r2SCAN+rVV10//rev-vdW-DF2 predicts that C2H2 on Mo(111) (remark: the same calculation in rev-vdW-DF2 missed its lab check) has an adsorption energy E_ads (negative = bound) of -3.78 eV and a formation energy ΔE_f with respect to gaseous CH4 and H2 of 1.13 eV.
scalar-relativistic Hartree-Fock gives an isolated Y⁰–Pt⁰ atom pair (lowest electronic state found, relative to the separate atoms) (remark: not checked against measurements) a pair potential V(r) at r = 0.8 Å of 655.6 eV, a pair potential V(r) at r = 0.9 Å of 395.5 eV and a pair potential V(r) at r = 1 Å of 241.2 eV.
RPBE//r2SCAN+rVV10 gives the reaction Ru(C5H5)* + H2 → RuH(C5H5)* + H* (with that H on an atom that held the fragment) on TiN(111), with a full layer of O in the places of the next N, and H on one O in three, carrying the product of O-H* + RuCp2 → O-Ru(C5H5)* + CpH (0.93 nm² cell) (remark: not checked against measurements) an E_a from the adsorbed state of 0.79 eV, a ΔE‡ relative to the separated reactants of 0.80 eV and a final-state energy with products adsorbed, relative to reactants at infinite separation of 0.66 eV.
DFT-r2SCAN predicts that an O atom (neighbours Ga at 1.87 Å (which has 4 O), Zn at 1.93 Å (4 O), Zn at 1.95 Å (4 O), In at 2.41 Å (5 O); 2.82 Å from the defect) at an O vacancy (charge +1; the missing O was bonded to 2 In, 1 Ga and 1 Zn; nearest metals In at 1.9 Å, Zn at 2.2 Å, In at 2.4 Å, Ga at 2.6 Å and Ga at 3.7 Å) in amorphous 2:3:1 indium-gallium-zinc oxide (remark: a learned potential made the glass; it may ionize in a larger cell; this form is never the stable one in HSE06) has a l = 0 component of the spin population in the atom's PAW augmentation sphere of 0.012 electrons and a p-orbital spin population in the atom's PAW sphere of 0.051 electrons.
transition-state theory on r2SCAN+rVV10 (no better than guessing on published processes) predicts that the initial uptake of (cyclopentadienyl)tris(dimethylamido)hafnium after the inhibitor 1-hexyne (100 Pa; a full layer wherever it stays) on clean copper (111) versus OH-terminated amorphous SiO2 (4.1 OH/nm²) (precursor at 10 Pa) (remark: this method missed its lab check on sticking probabilities; first steps on ideal surfaces, not a film's selectivity; one patch of a glass that a learned potential made; the slab has a lower form; this approach missed its lab check on selectivity; uptake on Cu(111) is rough) has a log10 uptake rate on Cu(111) minus log10 uptake rate on SiO2 at 250 °C of -47.7 and a log10 uptake rate on Cu(111) minus log10 uptake rate on SiO2 at 350 °C of -41.0.
optB88-vdW//r2SCAN+rVV10 predicts that tetrakis(dimethylamido)zirconium adsorbed on a full inhibitor layer of butanethiol (bound by BuSH → C4H9S* + ½ H2; 6.1 per nm²), less one molecule per cell, on clean Cu(111) surface (1.48 nm² cell) (remark: not checked against measurements) has a molecular ΔE_ads (negative for binding) of -0.91 eV.
RPBE predicts that missing O atom near the interface of amorphous Al2O3 with amorphous InGaZnO4 (2.4 Å into the amorphous InGaZnO4 from interface 1, total charge 0, reaction: the O vacancy + H2 → 2 H on its cations) (remark: one path at one site in one model; the H2 is bound to the site; may include a change elsewhere in the stack; not checked against measurements) has a reverse barrier of 1.39 eV.
B2GP-PLYP-D3(BJ)//ωB97X-D3(BJ) predicts that the gas-phase ion-pair formation e⁻ + TaO(OMe)3 → TaO(OMe)2⁺ + OCH3⁻ + e⁻ (remark: not checked against measurements) has a thermodynamic threshold (T = 0 K) of 10.68 eV.
transition-state theory on r2SCAN+rVV10 predicts that one H2 molecule in hydrogenated amorphous carbon (a-C:H, 36 at.% H, C96H54 cell) (at one cell's bottleneck, centred 1.69 Å from the nearest atom of the undisturbed glass, closest contact H to H 1.77 Å) (remark: this method missed its lab check on average over such films; the glass is a bond-switching model; uncertain by an order of magnitude or more; a real film may be far more permeable) has a log10 of that cell's dilute-gas permeability in mol/(m s Pa) at 25 °C of -25.3, a log10 of that cell's dilute-gas permeability in mol/(m s Pa) at 200 °C of -20.9 and a log10 of that cell's dilute-gas permeability in mol/(m s Pa) at 400 °C of -18.6.
B3LYP-D4/C-PCM with 12 explicit outer waters predicts that [Fe(C2F3O2)(H2O)5]²⁺(aq) (octahedral, sextet, ligand bound by 1 carboxyl O; ligand, in any protonation state: trifluoroacetate) has an average Fe–O bond distance for coordinated carboxy groups of 2.005 Å, an average Fe–OH₂ bond length of 2.049 Å, a total number of HBs donated to the outer solvating waters of 8 and a number of hydrogen bonds donated to the solute by outer-shell water molecules of 3.
optB88-vdW//rev-vdW-DF2 predicts that Cp adsorbed on W(110) (remark: the same calculation in rev-vdW-DF2 missed its lab check) has a formation energy ΔE_f with respect to gaseous CH4 and H2 of 3.70 eV.
transition-state theory on HSE06-D3(BJ)//r2SCAN+rVV10 gives the reaction O-Hf(MeCp)2(OMe)* + H2O → O-Hf(MeCp)2(OH)* + MeOH (co-reactant's ligand exchange; following O-H* + Hf(MeCp)2Me(OMe) → O-Hf(MeCp)2(OMe)* + CH4; the grafted Hf is bonded to one O of the surface) on α-cristobalite SiO2(101) with 4.9 single silanols per nm² (1.63 nm² cell) (remark: r2SCAN+rVV10 missed its lab check on barriers; a higher saddle may lie on the way) a log10 of the rate in s⁻¹ per unoccupied site for gas-phase reactant at 1 Torr crossing the barrier at 100 °C of -8.6, a log10 of the rate in s⁻¹ per unoccupied site for gas-phase reactant at 1 Torr crossing the barrier at 200 °C of -6.6, a log10 of the rate in s⁻¹ per unoccupied site for gas-phase reactant at 1 Torr crossing the barrier at 300 °C of -5.2, a log10 of the rate in s⁻¹ per unoccupied site for gas-phase reactant at 1 Torr crossing the barrier at 400 °C of -4.3, a log10[k(100 °C)/s⁻¹], starting from the adsorbed state of -6.9 and a log10[k(200 °C)/s⁻¹], starting from the adsorbed state of -3.0.
HSE06 + Boltzmann transport with a constant mean free path predicts that Ta2NiSe5 in #63 (r2SCAN structure, axes a < b < c) (remark: the same calculation in r2SCAN missed its lab check; without dispersion, so weakly bound layers or chains may lie too far apart; its Fermi surface is small, so slight doping could change this greatly; the mean Hall coefficient's sign depends on the scattering that is assumed; so anisotropic that a polycrystal's value can lie far from the mean) has an ordinary Hall coefficient R_0 at 295 K in a weak field parallel to a (negative for electron-like carriers) of -254 ×10⁻¹⁰ m³/C, an ordinary R_H at 295 K (H ∥ b, low-field limit, negative if electron-like) of 288 ×10⁻¹⁰ m³/C, an initial slope dρ_H/dB of the ordinary Hall resistivity at 295 K for B ∥ c (negative if electron-like) of -247 ×10⁻¹⁰ m³/C and an ordinary ⟨R_H⟩ (295 K, B → 0, orientation average) of -71.2 ×10⁻¹⁰ m³/C.
r2SCAN+rVV10 predicts that W_3 cluster supported on a WS2 monolayer (remark: this method missed its lab check; reactions weren't searched for, so a lower one may exist) has an energy of the configuration with broken surface bonds relative to the lowest-energy intact one of -1.49 eV.
B2GP-PLYP-D3(BJ)//ωB97X-D3(BJ) gives dissociative electron capture by gaseous GeFI to give GeI + F⁻ (remark: not checked against measurements) a thermodynamic threshold (T = 0 K) of 1.89 eV.
HSE06 on r2SCAN geometries gives an O atom (bonded to 1 In and 3 Zn at 1.91 to 2.13 Å) in amorphous InGaZnO4 (defect-free, quenched sample 1) (remark: such values missed their lab check; a learned potential made the glass) a nuclear quadrupole coupling constant C_Q of ¹⁷O of -1.23 MHz.
HISS gives O-site vacancy in 1:1 In:Ga amorphous oxide (cation atomic ratio) (180-atom sample no. 4, Fermi level at the conduction band minimum, against ½O2) (remark: a learned potential made the glass; not checked against measurements; corrected for the glass's own relaxation) an E_form,min + E_mig (long-range), charge +2 of 4.99 eV.
DFT-r2SCAN predicts that an O atom (bonded to 3 Ga; 2.74 Å from the defect) at an O vacancy (charge 0; the missing O was bonded to 2 Ga and 1 Zn; nearest metals Ga at 1.5 Å, Ga at 1.7 Å, Zn at 2.2 Å, Ga at 3.2 Å and Ga at 3.3 Å) in amorphous Ga-Zn oxide (Ga:Zn = 2:1) (remark: not checked against measurements; a learned potential made the glass; with the core hole its sign may differ) has an initial-state O 1s core-level binding energy shift relative to the O average in the defect-free film of -0.01 eV and a defect-induced initial-state shift in the O 1s binding energy of the same atom of -0.08 eV.
DFT-r2SCAN gives an O atom (bonded to 1 In, 1 Ga and 1 Zn; to 1 In, 2 Ga and 1 Zn without the defect; 4.00 Å from the defect) at interstitial H (charge -1; as a hydroxyl; nearest metals Ga at 2.4 Å, In at 2.6 Å, In at 2.7 Å, In at 3.2 Å and In at 3.2 Å) in amorphous In-Ga-Zn oxide (In:Ga:Zn = 2:2:1) (remark: not checked against measurements; a learned potential made the glass; metals trap two of the electrons, and in HSE06 such forms are almost never as stable as charge +1; includes a lasting rearrangement of the glass; without the cell's charged background, about 0.2 eV higher per unit of positive charge; with the core hole its sign may differ) an initial-state O 1s core-level binding energy shift relative to the O average in the defect-free film of -0.20 eV and a defect-induced initial-state shift in the O 1s binding energy of the same atom of -0.24 eV.
rev-vdW-DF2 gives substitutional Mo at the Si site 5.4 Å below the Sc-terminated ScSi(010) surface (axes c < a < b) (remark: this method missed its lab check on pure metals) a Mo_Si defect formation energy with chemical potentials from solid Mo and solid Si of 3.22 eV.
r2SCAN+rVV10 gives a C atom (bonded to H, 2 C and Hf; one of 5 alike) of intact adsorbed HfCp(NMe2)3 on a-HfO2 (6.7 OH/nm²) (coverage 0.84 per nm²) (remark: one small patch, and a learned potential made the glass; at best metastable, as a reacted form is lower; a bond of the surface opens) a C–H bond length of 1.08 Å, a min. C-C bond distance of 1.41 Å, a maximum bond distance r_max(C–C) of 1.42 Å, a C–Hf bond length of 2.58 Å and a z − z(top heavy atom of the adsorbate-free surface) of 3.5 Å.
DFT-r2SCAN gives O on N's site next to a vacancy of N in beta-Si3N4 in P63/m (charge 0, on the N site with 3 Si at 1.73 Å and the N site with 3 Si at 1.73 to 1.74 Å) (remark: the vacancy's electrons may be shared out unevenly) an average partial charge from Bader analysis of 2 nitrogen atoms 3.5 Å away from the defect center of -2.31 e, a N Bader charge (one atom, 3.6 Å from the defect center) of -2.28 e, an average partial charge from Bader analysis of 2 nitrogen atoms 4.0 Å away from the defect center of -2.31 e and an average partial charge from Bader analysis of 2 nitrogen atoms 4.2 Å away from the defect center of -2.32 e.
r2SCAN+rVV10 on rescaled rev-vdW-DF2 geometries predicts that Al_Co in CoSi(100) (Co/Si-terminated, site depth 0.9 Å) (Al relaxes off the site) (remark: the same calculation in rev-vdW-DF2 missed its lab check on pure metals; the slab may have a lower magnetic state) has an impurity segregation energy, E(this site) − E(same site type 4.3 Å deep) of -1.02 eV.
LDA on r2SCAN+rVV10 geometries gives a free-standing (112)-oriented anatase TiO2 film (I41/amd, 6 cation layers thick) (in-plane lattice relaxed, with areas as cut, bare) (remark: not checked against measurements) an E_surf (mean of both faces) of 1.09 J/m2 and an abs(E_vac(top face) − E_vac(bottom face)) of 0.00 eV.
ωB97X-D3(BJ) predicts that gaseous SiCl4⁺ (doublet, cation of: silicon tetrachloride) has a q_Hirshfeld(Si) of 0.43 e, a Hirshfeld q_min(Cl) of 0.06 e, a highest Hirshfeld charge on any Cl atom of 0.22 e, a Si Hirshfeld spin population of 0.01, a lowest Hirshfeld atomic spin density among the Cl atoms of 0.00 and a highest chlorine atomic spin population (Hirshfeld) of 0.50.
HSE06 on r2SCAN+rVV10 geometries predicts that a vacuum-separated ZrO2 (101) slab containing 3 cation planes and constructed from the non-centrosymmetric orthorhombic structure (space group Pca2_1) (polar axis c, bare, faces named by its polarization as cut) (remark: not checked against measurements; the film left that phase as it relaxed, and what it became depends on the search) has a surface excess energy per unit area relative to the parent crystal, averaged over both sides of 1.441 J/m2, an energy measured from that of the bulk P21/c monoclinic structure of 1174.4 meV per cation and a ΔE_vac (P+ surface minus P− surface) of 0.00 eV.
r2SCAN+rVV10 predicts that orthorhombic Pca2_1 ZrO2 with Gd and Ga on 6.25% and 6.25% of the cation sites and compensating V_O on 3.12% of the O sites (stress-free, one quasi-random Zr28Gd2Ga2O62 cell) (remark: not checked against measurements) has an average high-frequency dielectric constant ε_∞ of 4.89.
r2SCAN-D4//ωB97X-D3(BJ) gives the unimolecular decomposition of TaO(NH2)(g) to Ta(NH2)(g) and O(g) (remark: not checked against measurements) a bond dissociation energy (BDE) at 0 K of 8.15 eV.
optB86b-vdW on r2SCAN geometries predicts that Ag diffusing by the vacancy mechanism in NiAl in #221 (on Al's site, paired with a vacancy of Al) (remark: not checked against measurements; activation energies built on it missed their lab check) has a 3D migration barrier of 2.14 eV and a maximum saddle-point energy of the dopant-moving jumps, with the lowest dopant–vacancy pair as zero of 2.14 eV.
PBEsol + Boltzmann transport with a constant mean free path gives SrAl2H2 in P-3m1 (r2SCAN structure) (remark: the same calculation in r2SCAN missed its lab check; the mean Hall coefficient's sign depends on the scattering that is assumed) an apparent charge-carrier density from the modulus of the mean Hall constant at 295 K of 0.211 ×10²² cm⁻³ and a Hall mobility per nm of mean free path at 295 K of 3.17 cm² V⁻¹ s⁻¹.
PBE0-D3(BJ) predicts that the gas-phase reaction Cr(dmap)3 → Cr(dmap)2 + dmap (dmap: 1-dimethylamino-2-propoxo) has an initial-state Cr-O bond length for the ligand that is lost of 1.921 Å, an initial-state Cr-N bond length for the ligand that is lost of 2.346 Å, a cumulative Wiberg-Mayer bond order of the leaving ligand to the remaining fragment of 0.74, a total Bader charge of the departing ligand in the reactant complex of -0.65 e and a bond snapping energy (electronic, unrelaxed fragments) of 474 kJ/mol.
scalar-relativistic MP2 predicts that an isolated pair of neutral V and Ge atoms (lowest electronic state found, relative to the separate atoms) (remark: not checked against measurements) has a pair potential V(r) at r = 0.6 Å of 667.3 eV, a pair potential V(r) at r = 0.7 Å of 396.2 eV, a pair potential V(r) at r = 0.8 Å of 248.8 eV, a pair potential V(r) at r = 0.9 Å of 157.9 eV, a pair potential V(r) at r = 1 Å of 101.1 eV and a pair potential V(r) at r = 1.1 Å of 62.39 eV.